Simulation summary

According to GGA-PBEsol, BaAl₂PbO₆ (barium aluminum lead oxide) (R-3, #148) has a formation energy from the elements of -2.4 eV/atom.
At the WC level, ZrV₂O₆ (zirconium vanadium oxide) (Cm, #8) (parallel spins) shows a magnetization M of 0.2 μB/atom.
At the PET-MAD-S 1.6 (machine-learned potential) level, KZnP (P-6m2) shows a formation energy from the elements of -0.6 eV/atom.
According to HSE, Sr₃Ga₃Ge₂TaO₁₄ (P321, #150) (biaxially strained by +2% in the (0001) plane) has an electron band mass of 0.42 m_0.